r2SCAN gives Si: the Si(001) surface with 3 Ge and 2 H added, and 1 Si removed, structure fd6be2 a ΔE vs. initial structure of 0.03 eV.